DFT results

clean wurtzite ZnO(10-10), F atom (in FN; bonded to N) of reacted NF3 (split into FN (on O) and 2 × F (on Zn)), adsorbate coverage of 0.75 per nm² by r²SCAN ΔSCF on r²SCAN+rVV10 geometries (remark: its lab check passed, but had no case like this; other products may be lower; less sure, as electrons probably drifted into a level that the hole pulls down) → binding energy Eb of the fluorine 1s level with respect to the vacuum level of the surface without adsorbates (calibrated to one measured line) 690.59 eV
H2O2-mediated Ga–O bond scission in the Ga2O3 model cluster Ga(OH)2(H2O)-OGa(OH)2(H2O) in water without cleavage of the etchant's O–O bond, 3 added explicit waters, c(etchant) = 1 mol/L, via initial addition of the new group to the metal by PBE0-D3(BJ)/SMD//B3LYP-D4 (remark: this method missed its lab check; includes the metal's uptake of water; the metal may hold too few waters; forms with a further bridge, which can be much lower, were left out) → ΔG(INT1) at 25 °C relative to separated reactants (scissile bond intact, incoming non-water ligand coordinated to the metal) 4.7 kJ/mol
cubic Y2O3, (F(O)–Ge(Y)) defect complex, charge -1, spin 1/2, on the Y site with 6 O at a mean 2.28 Å, about C1 symmetry, nucleus: Ge with 2 O at 1.89 to 1.92 Å, part of the defect and with the most spin by HSE06 hybrid DFT (remark: the isotropic part lacks core polarization) → principal HFCC A(⁷³Ge), smallest in magnitude -27.2 MHz, intermediate-magnitude principal value of the ⁷³Ge hyperfine tensor -30.1 MHz, principal ⁷³Ge HFCC of greatest magnitude -115 MHz
amorphous Ga-Zn mixed oxide with a molar Ga-to-Zn ratio of 1:2, O atom (bonded to 1 Ga and 3 Zn; 2.72 Å from the defect) at interstitial H (charge -1; as H on metal; nearest metals Zn at 1.7 Å, Zn at 1.7 Å, Zn at 2.6 Å, Ga at 2.7 Å and Zn at 2.7 Å) by LAK on r²SCAN geometries (remark: such values missed their lab check; a learned potential made the glass; usually not the lowest form at this charge) → C_Q(¹⁷O) 1.88 MHz
(101) surface of α-cristobalite SiO2 with a single-silanol density of 4.9 nm⁻², etch step (*O)2Si(OH)2 + H2O(g) → (*O)Si(OH)3 + *OH (H2O breaking the Si-O back bond, with a neighbouring group of the surface as the proton's relay; once the site has reacted with 1 H2O), lateral cell size: 1.63 nm² by rev-vdW-DF2//r²SCAN+rVV10 (remark: not checked against measurements) → E_ads of the reactant (negative if bound) -0.66 eV, reaction energy from separated reactants to product -0.10 eV, product energy relative to the separated reactants at the best site found -0.31 eV
aqueous conversion of [Hf(HPO4)(H2PO4)(OH)3(H2O)]²⁻ (distorted octahedral, singlet, ligand bound by 2 phosphoryl O, protonated at phosphoryl O ×3) to [Hf(H2PO4)2(OH)4]²⁻ (octahedral, singlet, ligand bound by 2 phosphoryl O, protonated at phosphoryl O ×4), balanced by liquid water; ligand, in any protonation state: phosphate by LC-ωPBE-D3(BJ)/SMD//B3LYP-D4 with no outer waters (remark: not checked against measurements) → standard Gibbs energy difference (products − reactants) at 25 °C 8.5 kJ/mol
Al in No. 225, He(i), in a 1 bar helium atmosphere, barring compound formation by r2SCAN meta-GGA (remark: not checked against measurements) → base-10 logarithm of the solid solubility of helium at 100 °C in atoms per matrix atom -58.2, base-10 logarithm of the solid solubility of helium at 400 °C in atoms per matrix atom -34.7, base-10 logarithm of the solid solubility of helium at 800 °C in atoms per matrix atom -23.8
Ni3Si in No. 221, vacancy-assisted rhodium migration, substituting for Ni, as a complex with a vacant Ni site by r2SCAN meta-GGA → q_Bader(Rh) at the transition state -0.61 e, magnetic moment of Rh at the transition state 0.08 μ_B, relaxation volume at the saddle point 3.5 Å³, minimum Rh-Si distance at the transition state 2.47 angstrom, minimum Rh-Ni distance at the transition state 2.47 angstrom
scission of surface-bound SiF3N(CH3)2 into surface-bound N(CH3)2 and SiF3 on the Co/Si termination of CoSi2(110) by rev-vdW-DF2 (remark: a lower path, on which other bonds change too, may exist) → nitrogen-silicon distance in the activated complex (bond being broken) 1.91 angstrom, ν‡ (magnitude of the imaginary frequency, fixed slab) 92 1/cm, net atomic Bader charges summed over the adsorbate in the transition state -0.37 e, ZPE correction to Ea,fwd -0.03 eV
amorphous HfO2 between TiN(001) electrodes, O atom (bonded to 3 Hf at 2.04 to 2.13 Å; 2.0 Å from the defect's centre; 3.5 Å into the amorphous HfO2 from the electrode's outer plane) at interstitial H (1.6 Å into the amorphous HfO2 from the electrode's outer plane) in a stack by r2SCAN meta-GGA (remark: one small model of the interface; the stack has a lower, rebuilt form; includes a wider rearrangement of the stack; atoms move off their sites) → q_Bader(O) in the ground state -1.33 e, electron gain on the core-hole atom in bands within about 1 eV of the Fermi level 0.00
antiparallel bilayer of CdI2-structured ZnBr2 translating from AbC AcB to AbC BaC stacking, stacking listed bottom to top, anions in uppercase by DFT-LDA (remark: not checked against measurements) → monolayer 2D elastic constant C11 46.5 N/m, monolayer 2D elastic constant C12 16.4 N/m
SiHMe3 adsorbed on fluorinated bixbyite In2O3(111), with 3.4 bridging F per nm², molecular adsorption, coverage 0.56 nm⁻² by r²SCAN+rVV10 (remark: at best metastable, as a reacted form is lower in r2SCAN+rVV10) → closest bonding distance of adsorbate H to surface In 2.05 angstrom, largest change in Si-H bond length on adsorption 0.025 angstrom, largest change in Si-C bond length on adsorption -0.014 angstrom
fluorinated monoclinic HfO2(001), with 7.6 bridging F per nm², surface O atom (bonded to 2 Hf, and to C of the adsorbate; 0.1 Å below the adsorbate-free surface's top heavy atom) beside reacted hexafluorobutadiene (split into C4F5 (on Hf and O) and F (on Hf)), coverage 0.95 per nm² by r²SCAN+rVV10 (remark: one of several forms of this termination; the surface is metastable, as it has a lower form; other products may be lower) → distance from O to its nearest bonded Hf neighbour 2.13 angstrom, largest bond length d(O–Hf) 2.14 angstrom, O–C bond length to the adsorbate 1.38 angstrom
TiAlN2 in No. 141, interstitial niobium (Nb(i)) diffusion, ordered alloy by r2SCAN meta-GGA → niobium Bader net charge in the minimum-energy state 1.66 e, m_Nb, lowest-energy state 0 μ_B, relaxation volume Ω_rel of the lowest-energy state 25.4 Å³, nearest niobium-nitrogen separation in the lowest-energy state 2.12 angstrom
amorphous InGaZnO_x (In/Ga/Zn molar ratio 1/4/1), O atom (bonded to 3 Ga and 1 Zn; 2.61 Å from the defect) at an O vacancy holding two H (charge +2; as one H on metal and a hydroxyl; the missing O was bonded to 1 In, 1 Ga and 2 Zn; nearest metals Zn at 1.9 Å, Zn at 2.0 Å, Ga at 2.2 Å, In at 2.4 Å and Ga at 3.5 Å) by r2SCAN meta-GGA (remark: not checked against measurements; a learned potential made the glass; the structure isn't a minimum in HSE06; without the cell's charged background, about 0.2 eV higher per unit of positive charge; with the core hole its sign may differ) → O 1s binding energy shift in the initial-state approximation, relative to the O mean in the pristine film 0.29 eV, change in the atom's initial-state O 1s binding energy on introducing the defect -0.04 eV
bare monoclinic WO3(001), etch step F2(g) → F (on 1 O) + F (on 1 W) (F2 breaking its F-F bond), 1.08 nm² cell by r²SCAN+rVV10 → F–F distance at the saddle point, bond broken by the reaction 1.60 angstrom, lower bound on the imaginary frequency of the transition state 119 1/cm